Relaxed structures from a DFT study of interstitial C near the interface of SiO2 on 4H-SiC(11-20)

They can include metastable forms and reference structures, such as a clean host or a free molecule. Learned potentials proposed many of the starting structures, and made any amorphous part.

A periodic cell (C81H4O57Si106, charge -4), relaxed in r2SCAN:
248
Lattice="10.6618 0 0 0 10.0772 0 0.455 0.5969 26.1351" pbc="T T T"
C 8.134 2.105 0.519
C 2.828 2.09 0.597
C 6.525 9.509 0.591
Si 2.751 0.143 0.655
Si 8.257 0.173 0.677
Si 4.586 5.201 0.74
C 4.567 7.086 0.666
Si 6.364 7.62 0.671
Si 1.024 2.629 0.787
Si 6.357 2.71 0.784
C 0.936 4.526 0.791
C 6.345 4.582 0.838
Si 9.932 5.37 0.825
C 10.033 7.199 0.754
Si 1.106 7.811 0.805
C 1.099 9.603 0.85
Si 5.501 0.137 2.159
Si 0.195 0.156 2.244
Si 3.707 2.673 2.191
Si 9.04 2.724 2.154
C 3.689 4.563 2.249
C 7.279 7.105 2.232
Si 3.711 7.73 2.249
Si 9.072 7.767 2.218
C 3.738 9.625 2.201
C 5.481 2.033 2.263
C 0.133 2.057 2.281
C 9.033 4.607 2.298
Si 1.91 5.206 2.28
Si 7.265 5.222 2.327
C 1.965 7.077 2.323
C 9.057 9.655 2.254
Si 2.821 0.159 3.746
C 2.809 2.061 3.747
C 8.146 2.082 3.734
C 6.389 9.617 3.739
Si 8.16 0.186 3.765
Si 1.025 2.689 3.8
Si 6.366 2.68 3.79
C 1.03 4.574 3.824
C 6.358 4.572 3.826
Si 4.585 5.206 3.788
Si 9.921 5.223 3.819
C 4.616 7.103 3.779
C 9.927 7.121 3.799
Si 1.05 7.735 3.813
Si 6.388 7.734 3.766
C 1.046 9.619 3.83
Si 0.155 0.166 5.337
Si 5.484 0.167 5.296
C 0.141 2.064 5.34
C 5.475 2.062 5.323
Si 3.697 2.685 5.297
Si 9.03 2.695 5.304
C 3.699 4.574 5.325
C 9.029 4.583 5.347
Si 1.927 5.212 5.345
Si 7.254 5.212 5.345
C 7.264 7.107 5.317
Si 3.709 7.729 5.313
Si 9.041 7.741 5.326
C 3.71 9.616 5.305
C 9.035 9.629 5.319
C 1.934 7.103 5.351
Si 2.819 0.169 6.846
Si 8.143 0.166 6.85
C 2.805 2.065 6.844
C 8.133 2.066 6.85
Si 6.377 7.734 6.849
C 6.369 9.619 6.842
Si 1.026 2.692 6.871
Si 6.357 2.688 6.863
C 1.04 4.579 6.88
C 6.362 4.577 6.878
Si 4.587 5.21 6.86
Si 9.924 5.211 6.871
C 4.597 7.104 6.851
C 9.926 7.107 6.868
Si 1.041 7.733 6.871
C 1.037 9.621 6.884
C 5.465 2.063 8.401
C 10.796 2.07 8.418
Si 3.69 2.686 8.388
Si 9.022 2.695 8.392
C 3.7 4.576 8.401
C 9.035 4.58 8.402
Si 1.927 5.212 8.409
Si 7.263 5.214 8.408
C 1.927 7.103 8.407
C 7.259 7.107 8.389
Si 3.701 7.733 8.388
Si 9.031 7.737 8.396
C 3.702 9.618 8.385
C 9.026 9.622 8.398
Si 5.471 10.249 8.38
Si 10.8 10.255 8.417
C 2.79 2.052 9.917
C 8.123 2.069 9.938
Si 6.347 2.693 9.941
C 6.38 4.576 9.939
Si 4.6 5.201 9.931
Si 9.92 5.215 9.931
C 4.603 7.095 9.906
C 9.933 7.107 9.935
Si 1.05 7.734 9.939
Si 6.374 7.734 9.917
C 1.028 9.621 9.947
C 6.352 9.624 9.934
Si 2.804 10.225 9.926
Si 8.138 10.251 9.928
Si 1.019 2.691 9.96
C 1.037 4.578 9.956
Si 3.679 2.684 11.438
C 7.284 7.102 11.44
Si 3.706 7.722 11.42
C 5.448 2.073 11.492
C 10.777 2.082 11.528
Si 9.008 2.692 11.476
C 3.705 4.566 11.466
C 9.043 4.579 11.472
Si 1.942 5.215 11.487
Si 7.267 5.214 11.459
C 1.932 7.103 11.475
Si 9.047 7.747 11.469
C 3.682 9.602 11.475
C 9.019 9.627 11.462
Si 5.442 10.26 11.491
Si 10.786 10.264 11.469
C 2.738 2.04 12.928
C 4.66 7.045 12.901
Si 6.412 7.746 12.946
C 8.079 2.04 13.009
C 6.382 4.569 13.025
Si 4.601 5.168 13.001
Si 9.957 5.229 12.977
C 9.957 7.113 13.015
Si 1.076 7.75 13.012
C 1.008 9.625 13.018
C 6.33 9.622 13.003
Si 2.791 10.242 13.008
Si 8.096 10.207 12.998
Si 1.02 2.731 13.073
Si 6.323 2.683 13.051
C 1.092 4.626 13.065
Si 3.573 2.599 14.443
Si 8.97 2.731 14.444
Si 3.86 7.69 14.39
C 9.04 4.612 14.493
Si 7.286 5.295 14.498
C 7.267 7.15 14.506
C 2.078 7.212 14.542
Si 9.02 7.706 14.525
C 3.726 9.531 14.504
C 9.002 9.562 14.493
Si 10.708 10.219 14.511
C 5.351 2.031 14.564
C 10.716 2.037 14.602
C 3.729 4.503 14.598
Si 2.001 5.331 14.595
Si 5.446 10.234 14.561
H 8.519 9.945 15.396
H 2.862 2.108 15.64
O 4.758 7.252 15.729
O 0.969 5.059 15.836
O 6.199 9.463 15.836
O 5.448 2.692 15.921
O 6.434 5 15.871
Si 10.022 5.314 15.914
O 9.702 6.923 15.867
Si 6.291 7.821 15.943
O 3.087 9.445 15.868
O 0.581 9.487 15.878
O 8.449 2.348 15.982
O 0.339 2.418 16.022
Si 4.982 4.283 15.988
Si 1.789 8.409 15.963
Si 9.683 2.805 16.951
O 9.617 4.426 17.235
O 4.33 4.638 17.422
O 6.921 7.476 17.408
O 1.616 7.613 17.357
O 9.664 2.061 18.358
Si 1.658 7.811 18.949
Si 7.091 8.101 18.893
Si 4.498 4.307 18.98
O 8.531 8.847 19.023
O 5.793 9.048 19.117
O 3.88 2.873 19.31
O 6.066 4.28 19.345
O 3.22 8.096 19.254
O 0.54 8.909 19.367
O 3.739 10.481 19.635
O 1.34 6.471 19.808
Si 9.285 2.093 19.924
O 3.724 5.394 19.87
Si 4.365 9.04 19.872
O 7.732 2.444 20.145
O 7.047 7.007 20.064
Si 9.757 9.173 20.06
Si 3.258 1.763 20.277
O 1.659 1.953 20.27
O 9.62 0.637 20.488
Si 6.83 3.677 20.641
O 10.133 3.194 20.742
Si 2.426 5.736 20.771
Si 0.963 2.983 21.31
O 1.736 4.399 21.326
O 7.671 4.87 21.308
O 9.652 8.331 21.419
O 4.583 8.641 21.418
Si 7.008 6.327 21.531
O 5.764 3.231 21.736
O 3.685 1.807 21.825
O 2.914 6.663 22.007
O 5.48 6.266 22.066
Si 4.33 7.37 22.401
Si 4.973 2.214 22.697
O 7.829 7.087 22.657
O 1.032 2.368 22.791
Si 8.865 8.309 22.849
O 5.897 0.945 22.992
O 8.007 9.65 23.086
O 1.986 9.504 23.317
C 0.891 9.695 23.725
Si 7.217 0.707 23.913
O 8.081 2.08 23.906
O 4.449 7.857 23.921
O 10.046 3.809 24.022
O 4.533 2.927 24.052
O 9.769 7.93 24.096
Si 0.868 3.186 24.176
O 2.247 4.059 24.333
O 7.602 4.582 24.435
Si 8.667 3.332 24.769
Si 3.639 3.681 25.163
Si 10.502 8.943 25.213
Si 3.972 8.368 25.392
O 6.556 10.466 25.365
O 4.339 5.105 25.542
Si 7.778 5.786 25.542
O 7.418 7.385 25.47
O 3.925 10.001 25.522
O 9.418 10.18 25.503
O 0.765 2.486 25.62
O 9.374 5.58 25.744
O 2.493 7.77 25.699
H 6.038 2.88 25.751
H 1.904 5.543 26.059

A periodic cell (C81H4O57Si106, charge -3, net moment 1 μB), relaxed in r2SCAN:
248
Lattice="10.6618 0 0 0 10.0772 0 0.455 0.5969 26.1351" pbc="T T T"
C 8.134 2.106 0.52
C 2.829 2.09 0.595
C 6.524 9.509 0.59
Si 2.751 0.144 0.652
Si 8.255 0.177 0.677
Si 4.587 5.201 0.736
C 4.568 7.086 0.666
Si 6.364 7.62 0.667
Si 1.025 2.629 0.783
Si 6.358 2.71 0.781
C 0.936 4.526 0.791
C 6.345 4.582 0.836
Si 9.932 5.371 0.822
C 10.035 7.2 0.754
Si 1.109 7.809 0.805
C 1.099 9.601 0.849
Si 9.041 2.724 2.149
Si 5.5 0.137 2.156
Si 0.194 0.157 2.24
Si 3.708 2.672 2.185
C 3.691 4.563 2.249
C 7.279 7.106 2.232
Si 3.713 7.729 2.245
Si 9.072 7.768 2.216
C 3.737 9.624 2.202
C 5.482 2.033 2.264
C 0.134 2.058 2.281
C 9.033 4.607 2.298
Si 1.912 5.206 2.276
Si 7.264 5.222 2.322
C 1.968 7.076 2.326
C 9.056 9.656 2.255
Si 2.82 0.16 3.741
C 2.81 2.061 3.746
C 8.148 2.083 3.735
C 6.388 9.617 3.741
Si 8.159 0.186 3.763
Si 1.026 2.688 3.795
Si 6.367 2.68 3.787
C 1.031 4.574 3.824
C 6.357 4.572 3.827
Si 4.585 5.207 3.785
Si 9.922 5.224 3.814
C 4.617 7.104 3.78
C 9.928 7.122 3.798
Si 1.05 7.736 3.81
Si 6.389 7.735 3.763
C 1.044 9.619 3.829
Si 0.155 0.166 5.334
Si 5.484 0.166 5.289
C 0.142 2.065 5.34
C 5.476 2.061 5.324
Si 3.697 2.684 5.293
Si 9.031 2.695 5.298
C 3.698 4.575 5.326
C 9.03 4.583 5.347
Si 1.925 5.212 5.339
Si 7.255 5.213 5.341
C 7.266 7.108 5.319
Si 3.71 7.729 5.309
Si 9.043 7.742 5.321
C 3.709 9.617 5.305
C 9.033 9.63 5.322
C 1.935 7.103 5.352
Si 2.816 0.168 6.843
Si 8.143 0.17 6.846
C 2.806 2.065 6.843
C 8.136 2.068 6.85
Si 6.374 7.733 6.846
C 6.367 9.619 6.844
Si 1.028 2.691 6.867
Si 6.359 2.688 6.858
C 1.036 4.579 6.882
C 6.363 4.578 6.877
Si 4.588 5.21 6.857
Si 9.922 5.215 6.869
C 4.597 7.104 6.852
C 9.926 7.109 6.87
Si 1.041 7.734 6.868
C 1.037 9.622 6.885
C 5.466 2.065 8.402
C 10.796 2.07 8.418
Si 3.689 2.687 8.381
Si 9.022 2.694 8.392
C 3.699 4.576 8.4
C 9.032 4.582 8.405
Si 1.925 5.213 8.409
Si 7.258 5.214 8.403
C 1.928 7.106 8.41
C 7.26 7.107 8.39
Si 3.703 7.732 8.384
Si 9.034 7.736 8.395
C 3.699 9.618 8.388
C 9.025 9.623 8.397
Si 5.471 10.248 8.38
Si 10.801 10.254 8.41
C 2.792 2.057 9.915
C 8.124 2.069 9.937
Si 6.349 2.691 9.94
C 6.372 4.577 9.941
Si 4.595 5.207 9.93
Si 9.922 5.215 9.93
C 4.601 7.099 9.909
C 9.932 7.109 9.937
Si 1.046 7.736 9.939
Si 6.375 7.734 9.917
C 6.353 9.623 9.933
Si 2.801 10.233 9.924
Si 8.135 10.25 9.926
Si 1.019 2.692 9.957
C 1.036 4.58 9.956
C 1.023 9.625 9.95
Si 3.675 2.684 11.44
C 7.284 7.104 11.446
Si 3.706 7.722 11.425
C 5.448 2.073 11.49
C 10.776 2.085 11.527
Si 9.006 2.693 11.472
C 3.702 4.566 11.468
C 9.04 4.582 11.47
Si 1.937 5.216 11.485
Si 7.263 5.213 11.465
C 1.933 7.105 11.475
Si 9.05 7.746 11.469
C 3.681 9.604 11.471
C 9.015 9.628 11.466
Si 5.443 10.258 11.477
Si 10.785 10.264 11.477
C 2.737 2.04 12.926
C 4.656 7.044 12.905
C 8.081 2.045 13.008
Si 6.326 2.688 13.047
C 6.381 4.572 13.027
Si 4.601 5.167 13.005
Si 9.953 5.235 12.979
C 9.956 7.116 13.017
Si 6.402 7.746 12.951
Si 1.076 7.75 13.016
C 1.005 9.626 13.021
C 6.319 9.628 13
Si 2.781 10.239 13.003
Si 8.091 10.215 12.998
Si 1.02 2.73 13.072
C 1.086 4.627 13.064
Si 3.569 2.6 14.442
Si 8.97 2.732 14.448
Si 3.857 7.688 14.396
C 9.037 4.612 14.492
Si 7.284 5.301 14.501
C 2.076 7.212 14.544
C 7.264 7.157 14.507
Si 9.02 7.707 14.532
C 3.722 9.529 14.499
C 8.995 9.563 14.49
Si 10.702 10.221 14.514
C 5.351 2.038 14.566
C 10.716 2.039 14.599
C 3.725 4.504 14.597
Si 1.994 5.332 14.603
Si 5.444 10.232 14.569
H 8.509 9.944 15.394
H 2.865 2.099 15.639
O 4.756 7.259 15.734
O 0.963 5.058 15.839
O 3.074 9.461 15.847
O 6.197 9.469 15.836
O 5.457 2.695 15.903
O 6.431 5.005 15.871
Si 10.015 5.313 15.922
O 9.698 6.923 15.868
O 0.571 9.484 15.877
O 8.446 2.345 15.979
O 0.335 2.424 16.017
Si 4.98 4.287 15.993
Si 6.29 7.825 15.954
Si 1.784 8.412 15.968
Si 9.679 2.801 16.957
O 9.607 4.423 17.235
O 4.328 4.628 17.423
O 6.927 7.484 17.411
O 1.623 7.617 17.358
O 9.663 2.053 18.357
Si 7.098 8.104 18.904
Si 4.501 4.298 18.987
Si 1.667 7.809 18.956
O 8.54 8.845 19.027
O 5.798 9.051 19.118
O 3.232 8.084 19.249
O 3.889 2.859 19.304
O 6.071 4.277 19.34
O 0.55 8.908 19.369
O 3.727 10.47 19.633
O 1.345 6.467 19.806
Si 9.286 2.09 19.928
O 3.724 5.382 19.873
Si 4.369 9.037 19.875
O 7.733 2.438 20.142
O 7.052 7.007 20.07
Si 9.766 9.172 20.065
Si 3.257 1.757 20.276
O 1.659 1.958 20.265
O 9.628 0.637 20.491
Si 6.832 3.672 20.639
O 10.133 3.196 20.737
Si 2.427 5.732 20.775
Si 0.963 2.984 21.309
O 1.733 4.401 21.334
O 7.674 4.864 21.307
O 9.663 8.335 21.427
O 4.588 8.639 21.419
Si 7.015 6.321 21.536
O 5.762 3.227 21.731
O 3.684 1.801 21.824
O 2.919 6.662 22.006
O 5.488 6.265 22.071
Si 4.336 7.367 22.401
Si 4.973 2.21 22.694
O 7.843 7.074 22.663
O 1.028 2.363 22.789
Si 8.869 8.304 22.852
O 5.896 0.941 22.99
O 8.008 9.643 23.093
O 1.999 9.511 23.343
C 0.913 9.708 23.764
Si 7.214 0.703 23.91
O 8.081 2.074 23.908
O 4.451 7.855 23.922
O 4.535 2.924 24.05
O 10.046 3.808 24.024
O 9.785 7.939 24.095
Si 0.867 3.182 24.173
O 2.246 4.056 24.334
O 7.6 4.578 24.436
Si 8.667 3.329 24.765
Si 3.64 3.68 25.157
Si 10.499 8.945 25.224
Si 3.973 8.368 25.389
O 6.553 10.465 25.366
O 4.338 5.103 25.543
Si 7.779 5.785 25.538
O 7.421 7.386 25.469
O 3.925 10 25.523
O 9.421 10.182 25.508
O 0.764 2.484 25.62
O 9.374 5.583 25.742
O 2.495 7.768 25.701
H 6.036 2.875 25.752
H 1.904 5.542 26.058

A periodic cell (C81H4O57Si106, charge -2), relaxed in r2SCAN:
248
Lattice="10.6618 0 0 0 10.0772 0 0.455 0.5969 26.1351" pbc="T T T"
C 8.079 2.059 0.536
C 2.832 2.055 0.634
C 4.554 7.046 0.649
C 6.377 9.478 0.647
Si 2.81 0.148 0.657
Si 8.106 0.162 0.676
Si 4.557 5.148 0.686
C 10.026 7.217 0.718
Si 6.349 7.583 0.665
Si 1.026 2.692 0.84
Si 6.328 2.681 0.78
C 0.975 4.571 0.808
C 6.341 4.556 0.796
Si 9.948 5.347 0.766
Si 1.145 7.741 0.79
C 1.107 9.587 0.758
Si 9.034 2.708 2.125
Si 5.446 0.134 2.178
Si 0.162 0.198 2.234
Si 3.699 2.662 2.203
C 3.693 4.553 2.246
C 7.273 7.085 2.227
Si 3.709 7.713 2.235
Si 9.054 7.763 2.218
C 3.687 9.609 2.225
C 9.036 9.649 2.203
C 5.461 2.025 2.285
C 0.132 2.079 2.34
C 9.034 4.608 2.253
Si 1.926 5.206 2.285
Si 7.256 5.203 2.29
C 1.959 7.079 2.329
Si 8.144 0.185 3.738
C 8.144 2.08 3.729
C 6.371 9.605 3.733
Si 2.802 0.166 3.756
C 2.802 2.06 3.769
Si 1.021 2.692 3.828
Si 6.363 2.672 3.785
C 1.031 4.578 3.826
C 6.359 4.564 3.813
Si 4.588 5.197 3.774
Si 9.918 5.211 3.79
C 4.608 7.094 3.775
C 9.919 7.113 3.782
Si 1.037 7.733 3.806
Si 6.381 7.724 3.754
C 1.027 9.615 3.798
Si 0.141 0.168 5.32
Si 5.477 0.163 5.283
C 5.476 2.057 5.329
Si 3.697 2.682 5.299
Si 9.029 2.69 5.288
C 3.698 4.573 5.324
C 9.028 4.579 5.33
Si 1.923 5.212 5.336
Si 7.252 5.207 5.327
C 1.927 7.104 5.345
C 7.256 7.102 5.314
Si 3.704 7.725 5.304
Si 9.031 7.737 5.305
C 3.699 9.613 5.306
C 9.02 9.626 5.303
C 0.14 2.062 5.36
Si 2.807 0.167 6.841
Si 8.137 0.173 6.834
C 2.807 2.063 6.849
C 8.137 2.068 6.845
C 4.591 7.102 6.848
Si 6.366 7.729 6.84
C 6.36 9.616 6.841
Si 1.029 2.69 6.874
Si 6.361 2.686 6.855
C 1.034 4.58 6.88
C 6.362 4.576 6.871
Si 4.588 5.208 6.851
Si 9.919 5.213 6.855
C 9.918 7.109 6.857
Si 1.034 7.734 6.861
C 1.027 9.619 6.87
C 5.47 2.065 8.403
C 10.799 2.07 8.421
Si 3.692 2.688 8.379
Si 9.023 2.693 8.383
C 3.699 4.577 8.398
C 9.03 4.582 8.396
Si 1.923 5.214 8.404
Si 7.255 5.212 8.393
C 1.924 7.108 8.405
C 7.255 7.106 8.387
Si 3.701 7.73 8.374
Si 9.031 7.735 8.385
C 3.693 9.616 8.388
C 9.021 9.623 8.388
Si 5.469 10.246 8.378
Si 10.8 10.252 8.396
C 2.797 2.063 9.915
C 8.129 2.07 9.93
Si 6.353 2.692 9.938
C 6.369 4.581 9.941
Si 4.592 5.209 9.928
Si 9.923 5.215 9.922
C 4.595 7.103 9.908
C 9.927 7.11 9.928
Si 1.038 7.737 9.932
Si 6.371 7.734 9.914
C 1.02 9.627 9.944
C 6.352 9.622 9.928
Si 2.798 10.246 9.92
Si 8.131 10.251 9.919
Si 1.022 2.695 9.953
C 1.036 4.582 9.952
Si 3.677 2.687 11.439
Si 3.708 7.721 11.431
C 5.453 2.073 11.489
C 10.781 2.087 11.518
Si 9.011 2.697 11.463
C 3.703 4.569 11.47
C 9.041 4.586 11.463
Si 1.935 5.218 11.482
Si 7.263 5.215 11.467
C 1.933 7.111 11.468
C 7.283 7.111 11.451
Si 9.054 7.744 11.461
C 3.683 9.61 11.466
C 9.012 9.63 11.464
Si 5.449 10.258 11.46
Si 10.789 10.264 11.477
C 2.743 2.044 12.923
C 4.652 7.045 12.909
C 8.088 2.055 12.997
Si 6.335 2.697 13.042
C 6.383 4.58 13.029
Si 4.601 5.168 13.011
Si 9.954 5.24 12.976
C 9.955 7.123 13.013
Si 6.388 7.748 12.958
Si 1.076 7.753 13.015
C 1.004 9.627 13.017
C 6.311 9.638 12.997
Si 2.77 10.242 12.995
Si 8.089 10.234 12.993
Si 1.025 2.734 13.06
C 1.086 4.632 13.059
Si 3.572 2.606 14.446
Si 8.979 2.742 14.437
Si 3.857 7.693 14.402
C 9.039 4.622 14.486
Si 7.287 5.311 14.506
C 2.076 7.22 14.541
C 7.261 7.171 14.513
Si 9.022 7.711 14.537
C 3.723 9.535 14.487
C 8.991 9.567 14.478
Si 10.701 10.229 14.511
C 10.725 2.047 14.575
C 5.359 2.051 14.57
C 3.728 4.509 14.601
Si 1.995 5.338 14.607
Si 5.451 10.234 14.581
H 8.505 9.946 15.385
H 2.878 2.093 15.643
O 4.756 7.275 15.741
O 0.963 5.072 15.838
O 3.067 9.49 15.82
O 6.197 9.482 15.841
O 5.476 2.705 15.887
O 6.436 5.018 15.873
Si 10.016 5.318 15.926
O 9.697 6.929 15.866
O 0.566 9.491 15.87
O 8.46 2.342 15.957
O 0.351 2.447 15.977
Si 4.987 4.295 16.006
Si 6.29 7.835 15.982
Si 1.785 8.426 15.966
Si 9.698 2.797 16.936
O 9.605 4.417 17.224
O 4.352 4.63 17.439
O 6.917 7.516 17.443
O 1.647 7.632 17.351
O 9.717 2.011 18.303
Si 7.12 8.176 18.929
Si 4.543 4.261 18.999
Si 1.707 7.833 18.953
O 8.562 8.931 18.973
O 5.806 9.119 19.125
O 4.189 2.718 19.225
O 3.297 8.039 19.215
O 0.594 8.955 19.336
O 6.09 4.414 19.407
O 3.566 10.423 19.69
O 1.36 6.517 19.821
Si 9.326 2.138 19.871
O 3.619 5.2 19.903
Si 4.365 9.059 19.87
O 7.764 2.491 20.012
Si 9.8 9.243 20.007
O 1.781 2.298 20.089
O 7.145 7.117 20.135
Si 3.307 1.82 20.226
O 9.68 0.698 20.471
O 10.151 3.281 20.625
Si 6.883 3.688 20.629
Si 2.396 5.742 20.813
Si 0.964 3.088 21.271
O 7.744 4.868 21.295
O 9.665 8.4 21.362
O 4.625 8.657 21.405
O 1.596 4.554 21.498
Si 7.136 6.333 21.559
O 3.713 1.886 21.779
O 5.905 3.133 21.754
O 3.004 6.683 21.983
O 5.609 6.318 22.112
Si 4.412 7.382 22.379
O 1.04 2.227 22.58
Si 5.012 2.169 22.687
O 8.055 6.973 22.707
Si 8.919 8.331 22.798
O 5.769 0.794 23.01
O 7.884 9.535 23.058
O 4.449 7.891 23.902
O 10.035 8.215 23.943
Si 7.078 0.551 23.957
O 7.835 1.968 23.978
O 10.033 3.263 23.966
O 4.65 2.908 24.059
Si 0.872 2.511 24.229
O 2.201 3.592 24.363
O 7.666 4.5 24.415
O 1.242 0.856 24.497
Si 8.635 3.16 24.733
Si 3.623 3.547 25.131
Si 3.982 8.353 25.379
Si 10.216 8.979 25.37
O 8.91 10 25.425
O 6.366 10.343 25.415
O 4.252 5.03 25.533
Si 7.822 5.722 25.496
O 7.478 7.35 25.484
O 3.874 9.98 25.507
C 0.871 10.157 25.575
O 9.441 5.566 25.651
O 2.495 7.738 25.665
H 5.996 2.827 25.773
O 0.532 2.643 25.889
H 1.952 5.517 26.049

A periodic cell (C81H4O57Si106, charge -1, net moment 1 μB), relaxed in r2SCAN:
248
Lattice="10.6618 0 0 0 10.0772 0 0.455 0.5969 26.1351" pbc="T T T"
C 8.077 2.063 0.544
C 2.832 2.055 0.637
C 4.555 7.043 0.647
C 6.395 9.467 0.636
Si 2.816 0.157 0.662
Si 8.101 0.175 0.7
Si 4.559 5.145 0.687
C 10.04 7.211 0.718
Si 6.353 7.574 0.663
C 1.097 9.588 0.744
Si 1.024 2.682 0.831
Si 6.326 2.684 0.781
C 0.976 4.562 0.804
C 6.342 4.558 0.796
Si 9.95 5.335 0.768
Si 1.155 7.722 0.841
Si 9.033 2.706 2.13
Si 5.452 0.131 2.176
Si 0.151 0.195 2.228
Si 3.7 2.66 2.206
C 3.697 4.55 2.247
C 7.278 7.082 2.228
Si 3.723 7.706 2.241
Si 9.055 7.761 2.218
C 3.691 9.604 2.223
C 9.03 9.649 2.218
C 5.461 2.022 2.284
C 0.135 2.073 2.337
C 9.038 4.605 2.256
Si 1.93 5.192 2.288
Si 7.257 5.199 2.293
C 1.974 7.069 2.346
Si 8.143 0.187 3.749
C 8.142 2.08 3.731
C 6.373 9.604 3.735
Si 2.806 0.163 3.76
C 2.802 2.057 3.768
Si 1.023 2.689 3.829
Si 6.362 2.67 3.788
C 1.033 4.575 3.825
C 6.361 4.561 3.814
Si 4.591 5.193 3.777
Si 9.92 5.208 3.794
C 4.617 7.092 3.776
C 9.923 7.111 3.779
Si 1.042 7.728 3.815
Si 6.388 7.72 3.76
C 1.03 9.613 3.784
Si 0.143 0.171 5.316
Si 5.477 0.162 5.287
C 5.474 2.055 5.329
Si 3.696 2.681 5.302
Si 9.027 2.69 5.293
C 3.7 4.572 5.324
C 9.03 4.578 5.331
Si 1.925 5.208 5.34
Si 7.254 5.204 5.33
C 1.932 7.102 5.348
C 7.262 7.1 5.314
Si 3.71 7.722 5.306
Si 9.034 7.732 5.309
C 3.7 9.61 5.305
C 9.024 9.623 5.304
C 0.137 2.062 5.358
Si 2.809 0.168 6.842
Si 8.138 0.173 6.839
C 2.805 2.063 6.848
C 8.135 2.067 6.845
C 4.595 7.1 6.847
Si 6.37 7.726 6.842
C 6.362 9.614 6.839
Si 1.028 2.689 6.876
Si 6.359 2.685 6.858
C 1.035 4.578 6.88
C 6.365 4.575 6.87
Si 4.59 5.206 6.854
Si 9.921 5.21 6.858
C 9.924 7.107 6.855
Si 1.039 7.73 6.866
C 1.031 9.618 6.862
C 5.468 2.065 8.402
C 10.797 2.069 8.42
Si 3.691 2.688 8.381
Si 9.022 2.692 8.387
C 3.7 4.577 8.398
C 9.031 4.581 8.396
Si 1.925 5.211 8.407
Si 7.256 5.21 8.396
C 1.929 7.107 8.404
C 7.26 7.106 8.386
Si 3.705 7.727 8.377
Si 9.035 7.732 8.386
C 3.695 9.615 8.385
C 9.024 9.621 8.385
Si 5.471 10.247 8.379
Si 10.801 10.252 8.394
C 2.796 2.063 9.913
C 8.127 2.07 9.929
Si 6.352 2.692 9.941
C 6.369 4.581 9.941
Si 4.593 5.208 9.93
Si 9.925 5.214 9.925
C 4.6 7.102 9.907
C 9.93 7.109 9.926
Si 1.041 7.735 9.934
Si 6.375 7.732 9.917
C 1.021 9.626 9.939
C 6.355 9.622 9.924
Si 2.8 10.247 9.92
Si 8.132 10.252 9.919
Si 1.022 2.695 9.956
C 1.038 4.582 9.951
Si 3.676 2.687 11.441
C 7.287 7.112 11.45
Si 3.712 7.72 11.433
C 5.451 2.074 11.488
C 10.78 2.087 11.517
Si 9.009 2.698 11.464
C 3.704 4.57 11.469
C 9.042 4.587 11.462
Si 1.937 5.218 11.483
Si 7.264 5.214 11.47
C 1.936 7.111 11.467
Si 9.057 7.742 11.463
C 3.685 9.61 11.461
C 9.014 9.629 11.46
Si 5.45 10.258 11.459
Si 10.79 10.265 11.477
C 2.742 2.045 12.922
C 4.654 7.045 12.907
C 8.088 2.056 12.995
Si 6.336 2.698 13.044
C 6.384 4.581 13.028
Si 4.602 5.168 13.013
Si 9.955 5.241 12.977
C 9.958 7.123 13.012
Si 6.389 7.748 12.96
Si 1.078 7.752 13.016
C 1.004 9.628 13.012
C 6.311 9.639 12.993
Si 2.77 10.243 12.993
Si 8.089 10.236 12.991
Si 1.025 2.735 13.062
C 1.087 4.632 13.058
Si 3.571 2.607 14.448
Si 8.979 2.743 14.438
Si 3.859 7.693 14.403
C 9.04 4.622 14.485
Si 7.288 5.311 14.508
C 2.077 7.22 14.539
C 7.263 7.172 14.512
Si 9.024 7.711 14.538
C 3.725 9.535 14.482
C 8.992 9.567 14.473
Si 10.7 10.231 14.509
C 10.724 2.049 14.575
C 5.359 2.053 14.572
C 3.728 4.51 14.599
Si 1.995 5.339 14.61
Si 5.452 10.236 14.582
H 8.504 9.948 15.378
H 2.875 2.092 15.642
O 4.756 7.276 15.739
O 0.964 5.071 15.838
O 3.065 9.495 15.81
O 6.2 9.483 15.838
O 5.473 2.706 15.887
O 6.436 5.018 15.871
Si 10.017 5.318 15.929
O 9.699 6.93 15.865
O 0.566 9.49 15.864
O 8.456 2.342 15.955
O 0.348 2.445 15.977
Si 4.986 4.298 16.006
Si 6.29 7.836 15.982
Si 1.786 8.428 15.965
Si 9.694 2.796 16.936
O 9.603 4.416 17.223
O 1.645 7.638 17.35
O 4.345 4.637 17.434
O 6.913 7.516 17.443
O 9.706 2.01 18.304
Si 7.109 8.181 18.927
Si 4.532 4.271 18.996
Si 1.696 7.839 18.952
O 8.551 8.935 18.974
O 5.795 9.122 19.122
O 4.175 2.729 19.223
O 3.285 8.043 19.223
O 0.583 8.961 19.335
O 6.08 4.423 19.405
O 3.56 10.43 19.691
O 1.345 6.522 19.818
Si 9.312 2.14 19.87
O 3.61 5.212 19.9
Si 4.356 9.064 19.868
O 7.751 2.492 20.015
Si 9.79 9.249 20.003
O 1.763 2.297 20.084
O 7.13 7.125 20.138
Si 3.292 1.827 20.217
O 9.666 0.702 20.476
O 10.134 3.284 20.627
Si 6.874 3.695 20.623
Si 2.384 5.748 20.806
Si 0.951 3.095 21.261
O 7.733 4.874 21.297
O 9.654 8.406 21.362
O 4.618 8.663 21.407
O 1.589 4.557 21.494
Si 7.117 6.336 21.555
O 3.692 1.899 21.775
O 5.894 3.147 21.755
O 2.986 6.689 21.982
O 5.593 6.319 22.117
Si 4.396 7.384 22.372
O 1.028 2.241 22.579
Si 4.994 2.182 22.671
O 8.029 6.981 22.71
Si 8.908 8.326 22.79
O 5.756 0.803 22.99
O 7.904 9.544 23.1
Si 7.057 0.569 23.931
O 4.427 7.893 23.902
O 10.03 8.184 23.937
O 7.839 1.968 23.983
O 10.037 3.276 23.985
O 4.641 2.899 24.06
Si 0.874 2.525 24.218
O 2.194 3.602 24.376
O 7.664 4.499 24.419
O 1.268 0.847 24.463
Si 8.633 3.162 24.736
Si 3.624 3.548 25.131
Si 10.244 8.934 25.349
Si 3.98 8.352 25.38
O 6.396 10.328 25.401
O 4.252 5.029 25.536
Si 7.824 5.722 25.494
O 7.492 7.354 25.487
O 3.883 9.981 25.523
O 9.046 10.048 25.489
C 0.949 10.129 25.503
O 9.443 5.569 25.651
O 2.478 7.764 25.681
H 5.999 2.824 25.771
O 0.541 2.592 25.888
H 1.951 5.511 26.044
